First-principles data

ordered Cd0.25Hg0.25Zn0.5S [P3m1], V_S^{0} center (next to 4 Zn), periodic cell with 32 atoms by HSE06@PBE => calculated maximum bandgap in the neighbourhood of the Fermi energy 1.766 eV, calculated energy of the lowest unoccupied state relative to the highest occupied state 1.766 eV
In2Ga2As3Sb [R3m], Fe substituting for Ga (site 2 of 2), 1 in 8 by PBEsol => cell length a 4.199 Å, mean dopant-site bond length (CN = 4) 2.410 Å, relative change in mean atomic volume -1.183 %
TiO2 [P3121] by HSE06 => calculated Eg (direct) 5.157 eV; vs measured: TiO2 (anatase, I41/amd): smallest direct gap 3.5 eV
LaGa2 [Imma], (001) face, 4.2-Å-thick slab by optB86b-vdW => E_vac − EF 3.11 eV
chalcopyrite ZnSnAs2, (110) face, 6.2-Å-thick slab by HSE06 => VBM depth below vacuum 5.25 eV
Nb4CP3 [P3m1], V_Nb^{0} center (site 7 of 8), periodic cell with 48 atoms by r²SCAN => D(E) averaged from about 0.4 eV below to about 0.4 eV above EF 0.415 states/eV per atom
Cs2NaAgF6 [I4/mmm] by PBE (remark: doubtful: the cell and its end members may not have kept one structure) => mixing energy relative to CsAgF3 and CsNaF3 in the I4/mcm structure -137.5 meV atom⁻¹
ordered Mg0.5Zn0.5Sn0.5Ge0.5O3 [R3], Cd_Zn center, 1 out of 4 by HSE06@PBE => calculated maximum bandgap in the neighbourhood of the Fermi energy 3.926 eV, calculated energy of the lowest unoccupied state relative to the highest occupied state 3.926 eV
CaHfO2Te [I4mm] by MACE-MPA-0+D3(BJ) (machine-learned potential) => cell volume per atom 16.5 Å³ per atom
CoNiSi4 [P4/mmm], neutral Si interstitial, 24-atom cell by PBE => largest displacement of a host atom 0.197 Å
ordered Al0.8Ga0.2As [Cm] by PET-OMAD-S+D3(BJ) (machine-learned potential) => cell volume per atom 22.2 Å³ per atom
ordered RbBSe1.25S1.75 [P1] by PBEsol => ΔEf -0.68 eV/atom